Calculated properties

alpha-quartz SiO2 in P3221, As on Si's site next to F on O's site, charge +1, spin 1/2, about C1 symmetry, nucleus: O with 2 Si at 1.61 to 1.63 Å, 3.13 Å from the atom with the most spin | r2SCAN on HSE06 geometries (remark: this charge is never the stable one; in a test radical the isotropic part was over 25% off the all-electron value) | ¹⁷O hyperfine coupling (Axx + Ayy + Azz)/3: -5.24 MHz | electron–nuclear dipolar coupling constant T for ¹⁷O (A∥ = A_iso + 2T): -1.79 MHz